Computed values

ωB97X-D3(BJ) gives the gas-phase abstraction GaF3 + GeH3 → GaF2 + GeH3F a length of the reacting Ga–F bond in the first reactant of 1.73 Å, a Mayer bond order of the reacting Ga-F bond in the first reactant of 1.06 and a Hirshfeld atomic charge on gallium in reactant 1 of 0.83 e. ωB97X-D3(BJ) predicts that the encounter complex for gas-phase conversion of GaHF<sub>2</sub> and AlH<sub>3</sub> into GaH<sub>2</sub>F and AlH<sub>2</sub>F by ligand exchange (in the singlet electronic state) has a Ga-F internuclear distance for the bond broken in going from reactants to products of 1.75 Å, a bond order (Mayer) of the Ga–F bond broken on going from reactants to products of 1.01, an Al-H internuclear distance for the bond broken in going from reactants to products of 1.78 Å, a bond order (Mayer) of the Al–H bond broken on going from reactants to products of 0.46, a gallium–hydrogen distance for the bond that the reaction forms of 1.71 Å and a bond order (Mayer) of the Ga–H bond formed on going from reactants to products of 0.47. ωB97X-D3(BJ) gives the transition structure for formation of Pt(CH<sub>3</sub>)F<sub>5</sub> and Ga(CH<sub>3</sub>)<sub>2</sub>F via gas-phase ligand exchange of PtF<sub>6</sub> with Ga(CH<sub>3</sub>)<sub>3</sub> (reaction path with spin multiplicity 3) a length of the developing gallium–fluorine bond of 1.75 Å and a forming-bond Ga-F Mayer BO of 0.99. ωB97X-D3(BJ) predicts that the initial complex formed between Ga(OH)F<sub>2</sub> and H<sub>2</sub>O in the gas phase before protolytic cleavage to Ga(OH)<sub>2</sub>F and HF (in the singlet electronic state) has a Ga-F internuclear distance for the bond broken in going from reactants to products of 1.77 Å, a bond order (Mayer) of the Ga–F bond broken on going from reactants to products of 0.95, a H-O internuclear distance for the bond broken in going from reactants to products of 0.97 Å, a bond order (Mayer) of the H–O bond broken on going from reactants to products of 0.95, a gallium–oxygen distance for the bond that the reaction forms of 2.06 Å and a bond order (Mayer) of the Ga–O bond formed on going from reactants to products of 0.44. ωB97X-D3(BJ) gives the transition state of the gas-phase silylation GaF3 + SiHCl3 → Ga(SiCl3)F2 + HF (singlet path) a length of the breaking Ga–F bond of 1.95 Å, a Mayer bond order of the breaking Ga–F bond of 0.53, a length of the breaking H–Si bond of 1.88 Å, a Mayer bond order of the breaking H–Si bond of 0.40, a length of the developing gallium–silicon bond of 2.60 Å and a forming-bond Ga-Si Mayer BO of 0.43.